Simulation summary

- La2Pt3GaGe4 (P-4m2): r2SCAN meta-GGA Ge 4p orbital occupancy per atom 2.7, germanium 4p band centre (filled states only, Fermi level at zero) -3.76 eV
- Sr6In2ON (Fm-3m, No. 225): r2SCAN+rVV10 In 5s orbital occupancy per atom 1.6, band center ε_5s − E_VBM of occupied In states -4.91 eV, In 5p orbital occupancy per atom 3.3, band center ε_5p − E_VBM of occupied In states -0.71 eV, O 2p orbital occupancy per atom 5.4, band center ε_2p − E_VBM of occupied O states -3.47 eV
- K3Bi3USe8 (R-3m, No. 166): r2SCAN+rVV10 U 5f orbital occupancy per atom 2.9, band center ε_5f − E_VBM of occupied U states -0.57 eV, Se 4p orbital occupancy per atom 4.7, band center ε_4p − E_VBM of occupied Se states -2.32 eV
- BaAu2Ga2Sn (P-3m1): r2SCAN meta-GGA Ga 4p orbital occupancy per atom 2.3, gallium 4p band centre (filled states only, Fermi level at zero) -3.14 eV, Sn 5s orbital occupancy per atom 1.5, tin 5s band centre (filled states only, Fermi level at zero) -7.02 eV, Sn 5p orbital occupancy per atom 2.6, tin 5p band centre (filled states only, Fermi level at zero) -3.64 eV
- La6BiSb3As2 (C2/m): r2SCAN+rVV10 La 5d orbital occupancy per atom 1.9, La 4f orbital occupancy per atom 0.2, lanthanum 4f band centre (filled states only, Fermi level at zero) -1.18 eV, Bi 6s orbital occupancy per atom 1.6, bismuth 6s band centre (filled states only, Fermi level at zero) -10.15 eV, Bi 6p orbital occupancy per atom 3.7
- TiCrB4 (P6/mmm, No. 191): r2SCAN meta-GGA Ti 3d orbital occupancy per atom 2.9, titanium 3d band centre (filled states only, Fermi level at zero) -3.29 eV, Cr 3d orbital occupancy per atom 5.0, chromium 3d band centre (filled states only, Fermi level at zero) -2.64 eV, B 2p orbital occupancy per atom 2.6, boron 2p band centre (filled states only, Fermi level at zero) -5.49 eV
- (H3O)K2UO2(C2O4)2(HSeO3)·H2O (P-1, No. 2): r2SCAN+U Se 4p orbital occupancy per atom 2.1, band center ε_4p − E_VBM of occupied Se states -4.57 eV
- K2LiAsI6 (R-3, No. 148): r2SCAN+rVV10 K 3p orbital occupancy per atom 6.0, band center ε_3p − E_VBM of occupied K states -12.92 eV, As 4s orbital occupancy per atom 2.0, band center ε_4s − E_VBM of occupied As states -9.94 eV, As 4p orbital occupancy per atom 2.7, I 5p orbital occupancy per atom 5.4